formula, symmetry, theory, DOS at the Fermi level (SOC included) [per eV per atom]
Pt3Ge2, "Pnma, No. 62", r2SCAN meta-GGA, 0.32